{"formula": "O3-NaTiS2", "sg": "R-3m", "case": "(11-20) surface, 3.5 Å film", "xc": "BEEF-vdW", "remark": "doubtful: it includes the strain energy of another functional's geometry", "surface energy [J/m²]": 0.46}
{"formula": "GaNiSc₂", "sg": "P4/mmm, tetragonal", "case": "(110) facet, t_film = 6.8 Å", "xc": "DFT-HSE06", "remark": "doubtful: it includes the strain energy of another functional's geometry", "surface energy [J/m²]": 1.36}
{"formula": "RhAsS", "sg": "Pca2₁, orthorhombic", "case": "(010) facet, t_film = 17.3 Å", "xc": "DFT-PBEsol", "surface energy [J/m²]": 1.61}
{"formula": "Au₂Ca₃Sr₄", "sg": "C2/m, monoclinic", "case": "(010) facet, t_film = 8.3 Å", "xc": "PET-MAD-S 1.6 (machine-learned potential)", "surface energy [J/m²]": 0.50}
{"formula": "ScLuY₂O₆", "sg": "P6̄m2, hexagonal", "case": "(112̄0) facet, t_film = 3.6 Å", "xc": "HSEsol+SOC", "remark": "doubtful: it includes the strain energy of another functional's geometry", "surface energy [J/m²]": 1.15}
{"formula": "CuNi", "sg": "C2/m, monoclinic", "case": "(001) facet, t_film = 8.5 Å", "xc": "vdW-DF-cx", "remark": "doubtful: it includes the strain energy of another functional's geometry", "surface energy [J/m²]": 2.56}
{"formula": "Al₃NiCa₃Si₂", "sg": "P6̄2m, hexagonal", "case": "(101̄0) facet, t_film = 11.8 Å", "xc": "HISS", "remark": "doubtful: it includes the strain energy of another functional's geometry", "surface energy [J/m²]": 1.14}
{"formula": "Ga₂Sr₅", "sg": "C2/c, monoclinic", "case": "(001) facet, t_film = 4.0 Å", "xc": "DFT-HSE06", "remark": "doubtful: it includes the strain energy of another functional's geometry", "surface energy [J/m²]": 0.48}
{"formula": "CuHfGe₂", "sg": "P4/nmm, tetragonal", "case": "(100) facet, t_film = 9.4 Å", "xc": "vdW-DF3-opt1", "remark": "doubtful: it includes the strain energy of another functional's geometry", "surface energy [J/m²]": 1.92}
{"formula": "Ti₄MgN₅", "sg": "Immm, orthorhombic", "case": "(001) facet, t_film = 22.4 Å", "xc": "r2SCAN+rVV10", "surface energy [J/m²]": 3.45}
{"formula": "Na2PdH6", "sg": "Fm-3m", "case": "(111) surface, 12.5 Å film", "xc": "r2SCAN-L", "remark": "doubtful: it includes the strain energy of another functional's geometry", "surface energy [J/m²]": 0.22}
{"formula": "MnWTa₂", "sg": "Fm3̄m, cubic", "case": "(110) facet, t_film = 8.8 Å", "xc": "PET-OMat-S (machine-learned potential)", "surface energy [J/m²]": 2.70}
{"formula": "ReMoS₂Te₂", "sg": "Imm2, orthorhombic", "case": "(110) facet, t_film = 15.0 Å", "xc": "PET-OMat-S (machine-learned potential)", "surface energy [J/m²]": 0.55}
{"formula": "VO2", "sg": "I4/m", "case": "(101) surface, 8.1 Å film", "xc": "DFT-HSE06", "remark": "doubtful: it includes the strain energy of another functional's geometry", "surface energy [J/m²]": 0.57}
{"formula": "MoHfO₄", "sg": "I4₁/amd, tetragonal", "case": "(110) facet, t_film = 5.3 Å", "xc": "HISS", "remark": "doubtful: it includes the strain energy of another functional's geometry", "surface energy [J/m²]": 1.99}
{"formula": "hcp Ba", "case": "(101̄0) facet, t_film = 11.3 Å", "xc": "DFT-PBEsol", "surface energy [J/m²]": 0.39}
{"formula": "Pt₂RhTi₃", "sg": "P4/mmm, tetragonal", "case": "(110) facet, t_film = 8.0 Å", "xc": "DFT-HSE06", "remark": "doubtful: it includes the strain energy of another functional's geometry", "surface energy [J/m²]": 2.18}
{"formula": "NaH", "sg": "Fm3̄m, cubic", "case": "(001) facet, t_film = 9.6 Å", "xc": "DFT-PBEsol", "surface energy [J/m²]": 0.23}
{"formula": "Cu3In", "sg": "P63/mmc", "case": "(0001) surface, 4.3 Å film", "xc": "PBEsol+D3(BJ)", "remark": "doubtful: it includes the strain energy of another functional's geometry", "surface energy [J/m²]": 1.89}
{"formula": "Ag₄Au₅Ge", "sg": "P4/mmm, tetragonal", "case": "(101) facet, t_film = 11.4 Å", "xc": "DFT-PBEsol", "surface energy [J/m²]": 1.08}
{"formula": "CuAgS", "sg": "Pnma, orthorhombic", "case": "(100) facet, t_film = 4.0 Å", "xc": "DFT-HSE06", "remark": "doubtful", "surface energy [J/m²]": 0.51}
{"formula": "Bi₂In₂CuAg", "sg": "F222, orthorhombic", "case": "(110) facet, t_film = 9.7 Å", "xc": "DFT-r2SCAN", "surface energy [J/m²]": 0.33}
{"formula": "ordered Rb₀.₅K₂.₅P", "sg": "P3m1, trigonal", "case": "(112̄0) facet, t_film = 14.1 Å", "xc": "vdW-DF-cx", "remark": "doubtful: it includes the strain energy of another functional's geometry", "surface energy [J/m²]": 0.41}
{"formula": "Sc3PtGa5", "sg": "P-62m", "case": "(10-10) surface, 11.4 Å film", "xc": "PET-OMat-S (machine-learned potential)", "surface energy [J/m²]": 1.29}
{"formula": "FeTlBr₃", "sg": "Pnma, orthorhombic", "case": "(001) facet, t_film = 7.5 Å", "xc": "DFT-PBEsol", "surface energy [J/m²]": 0.12}
{"formula": "InAgTe₂", "sg": "Pna2₁, orthorhombic", "case": "(010) facet, t_film = 13.6 Å", "xc": "DFT-r2SCAN", "surface energy [J/m²]": 0.25}
{"formula": "Cd₂MgO₃", "sg": "Cmc2₁, orthorhombic", "case": "(100) facet, t_film = 5.3 Å", "xc": "DFT-r2SCAN", "surface energy [J/m²]": 1.05}
{"formula": "SnPdU", "sg": "P6₃/mmc, hexagonal", "case": "(101̄0) facet, t_film = 4.3 Å", "xc": "DFT-PBEsol", "surface energy [J/m²]": 1.40}
{"formula": "L12 Cu₃Ag", "case": "(111) facet, t_film = 4.3 Å", "xc": "MS-B86bl", "remark": "doubtful: it includes the strain energy of another functional's geometry", "surface energy [J/m²]": 1.18}
{"formula": "RhSc₃", "sg": "Pnma, orthorhombic", "case": "(010) facet, t_film = 12.6 Å", "xc": "PET-OMAD-S (machine-learned potential)", "surface energy [J/m²]": 1.22}
{"formula": "Co₄Ir", "sg": "I4/m, tetragonal", "case": "(110) facet, t_film = 7.9 Å", "xc": "PET-OMat-S (machine-learned potential)", "surface energy [J/m²]": 2.58}
{"formula": "Zr₇Sc", "sg": "Immm, orthorhombic", "case": "(100) facet, t_film = 7.8 Å", "xc": "DFT-r2SCAN", "surface energy [J/m²]": 1.85}